DFT results

crystal & symmetry & system & functional & remark & result \\
\hline
Nb$_{3}$S$_{4}$Se$_{4}$Ta & P3m1, #156 & - & rev-vdW-DF2 & doubtful & DOS near E$_{F}$ (about ±0.4 eV) 0.691 states/eV per atom \\
CaSi2 & C2/m & Y substituting for Ca, 1 in 12 & r2SCAN & - & DOS near E$_{F}$ (about ±0.4 eV) 0.274 states/eV per atom \\
HV$_{2}$ & I4$_{1}$/amd, #141 & point defect $\mathrm{O_{i}}^{0}$, 24-atom cell & PBE & - & DOS near E$_{F}$ (about ±0.4 eV) 0.601 states/eV per atom \\
Au$_{2}$Sr & P6/mmm, #191 & - & PBE & - & DOS near E$_{F}$ (about ±0.4 eV) 0.329 states/eV per atom \\
CoFe$_{6}$Pt & P4/mmm, #123 & - & PBEsol & - & DOS near E$_{F}$ (about ±0.4 eV) 0.785 states/eV per atom; spin polarization P close to the Fermi level -34.29 %; largest on-site spin moment 2.696 μ_B \\
LiCoO2 & #123 & F substitutional on O (next to 2 Co and 4 Li), doped with 12.5% fluorine & LDA & - & DOS near E$_{F}$ (about ±0.4 eV) 0.687 states/eV per atom; spin polarization P close to the Fermi level -68.68 %; total magnetization of the cell 6.834 μ_B; largest on-site spin moment 2.159 μ_B \\
B1 CTa & - & - & LDA & - & DOS near E$_{F}$ (about ±0.4 eV) 0.313 states/eV per atom \\
CdHgIr2O6 & Amm2 & - & PBE & doubtful & DOS near E$_{F}$ (about ±0.4 eV) 0.567 states/eV per atom \\
AlAsInSb & P3m1, #156 & - & LDA & - & DOS near E$_{F}$ (about ±0.4 eV) 0.080 states/eV per atom \\
tetragonal C$_{2}$Y & - & point defect $\mathrm{V_{C}}^{0}$, 24-atom cell & PBEsol & - & DOS near E$_{F}$ (about ±0.4 eV) 0.240 states/eV per atom \\
C$_{2}$NbTa & P-6m2, #187 & vanadium-for-Ta substitution (site 1 of 2), 1 in 9 & PBE & - & DOS near E$_{F}$ (about ±0.4 eV) 0.448 states/eV per atom \\
AlB2-type VB2 & P6/mmm & neutral V vacancy, 24-atom cell & PBE & - & DOS near E$_{F}$ (about ±0.4 eV) 0.327 states/eV per atom \\